formula & symmetry & method & result \\
\hline
La3Pt2Sn3 & Cmcm & r²SCAN & mean La Bader volume 23.5 Å³; mean Pt Bader volume 28.3 Å³; mean Sn Bader volume 27.7 Å³ \\
La$_{9}$Mg$_{5}$Ni$_{4}$ & P4/mmm & r²SCAN & mean La Bader volume 28.3 Å³; mean Mg Bader volume 27.1 Å³; mean Ni Bader volume 26.9 Å³ \\
Pd$_{5}$BiTe & P4/mmm & r²SCAN & mean Pd Bader volume 17.9 Å³; mean Bi Bader volume 19.8 Å³; mean Te Bader volume 19.9 Å³ \\
PtCuAu$_{3}$ & C2/c & r²SCAN & mean Pt Bader volume 17.2 Å³; mean Cu Bader volume 11.2 Å³; mean Au Bader volume 17.2 Å³ \\